Simulation summary

## monoclinic LiCdI₃ (space group C2/m), +1.6% [100] uniaxial strain, lateral dimensions fixed
HSE06+D3 results
average nearest-neighbor distance: 2.810 Å
shortest Li nearest-neighbour distance: 2.841 Å
longest Li bond length in the first coordination shell: 3.098 Å

## orthorhombic SnBrCl (space group Cmmm)
PET-MAD-S 1.6 (machine-learned potential) results
mean atomic volume: 34 Å³/atom

## monoclinic AsOF (space group P2₁), initialized in the P1 phase
rev-vdW-DF2 results
GH: 10.15 GPa
isotropic Young's modulus in the Voigt–Reuss–Hill (VRH) scheme: 24.85 GPa
energy per atom referenced to the P21 structure: -0.01 meV/atom
Poisson's ratio from the Hill-averaged bulk and shear moduli: 0.224

## rhombohedral NbMo₂C₂ (space group R3̄m)
r²SCAN+rVV10 results
N(E) within ~0.2 eV of EF: 0.490 states/eV per atom

## RbKCl2F12 (space group R-3), -2% biaxial strain in the (11-20) plane
DFT-PBEsol results
remark: doubtful
electron effective mass: 2.81 m0

## trigonal Hf₃TaAl₂C₂ (space group P3̄m1), P3̄m1-ordered, unlike-pair fraction 17%
DFT-HSE06 results
N(E) within ~0.4 eV of EF: 0.236 states/eV per atom

## rhombohedral TiTa₅Ge₃ (space group R3), (0001) in-plane biaxial strain of +0.8%
PET-OMat-S (machine-learned potential) results
mean atomic volume: 18 Å³/atom

## monoclinic Na₂Li₂MgZnTe₄ (space group Cm), +1.2% strain applied along the [010] axis
DFT-HSE06 results
unit-cell edge length a: 17.16 Å
cell parameter along the b axis: 4.588 Å
cell length c: 7.838 Å
density ρ: 3.989 g/cm³
average nearest-neighbor distance: 2.800 Å
shortest Na nearest-neighbour distance: 3.116 Å

## trigonal Cd₃Hg₃Se₅Te (space group P3m1)
Stillinger-Weber (force field) results
B0: 50 GPa

## orthorhombic Zn₂PAs₃ (space group Cmc2₁)
DFT-PBEsol results
enthalpy of formation: 0.0 eV atom⁻¹

## 1T-hafnium(IV) telluride (space group P3̄m1), [112̄0], [0001] shear strain component = +2.4%
rev-vdW-DF2 results
N(E) within ~0.2 eV of EF: 0.293 states/eV per atom
Fermi velocity averaged over the Fermi surface: 4.584 10⁵ m/s
E_strain: 0.900 meV/atom
τ_shear: 0.406 GPa

## Y2Sn3 (space group Cmcm)
AM05 results
N(E) within ~0.2 eV of EF: 0.545 states/eV per atom

## Cd2Pb3SnS6 (space group P3m1)
DFT-HSE06 results
mean atomic volume: 24 Å³/atom

## trigonal InBi₄Se₇ (space group P3̄m1)
DFT-HSE06 results
N(E) within ~0.4 eV of EF: 0.233 states/eV per atom

## HfZr2Hg3 (space group I4/mmm)
DFT-r2SCAN results
density ρ: 12.54 g/cm³
average nearest-neighbor distance: 3.009 Å
unit-cell edge length a: 4.928 Å
cell length c: 20.99 Å
average of the 8 shortest interatomic distances from the Hg site: 3.022 Å

## trigonal SiSn (space group P3m1)
WC results
mean atomic volume: 27 Å³/atom

## rhombohedral PtAu₂AgIn₂ (space group R3m), P = 3 GPa
WC results
N(E) within ~0.2 eV of EF: 0.383 states/eV per atom

## orthorhombic Sc₄SiSe₃ (space group Cmmm)
DFT-PBEsol results
enthalpy of formation: -1.5 eV atom⁻¹

## orthorhombic Ti₂CoNiGe₂ (space group Pmc2₁)
DFT-PBEsol results
mean atomic volume: 13 Å³/atom

## tetragonal Zr₅GaGe₂ (space group I4/mcm)
DFT-r2SCAN results
density ρ: 7.053 g/cm³
average nearest-neighbor distance: 2.803 Å
unit-cell edge length a: 10.77 Å
cell length c: 5.448 Å
average of the 10 shortest interatomic distances from the Ge site: 2.972 Å

## Sc6WO12 (space group R-3), at 1.5 GPa
DFT-PBEsol results
directionally averaged hole effective mass (harmonic mean): 1.112 m0

## monoclinic Sc₄BiTeSeS (space group P2/m)
DFT-HSE06 results
theoretical bandgap energy: 0.0 eV

## monoclinic Cs₂HfF₄Br₂ (space group C2/m), (001) in-plane biaxial strain of +1%
DFT (LDA) results
theoretical bandgap energy: 4.7 eV

## dolomite-type CdMgC₂O₆
r²SCAN+rVV10 results
remark: doubtful: it includes the strain energy of another functional's geometry
enthalpy of formation: -1.9 eV atom⁻¹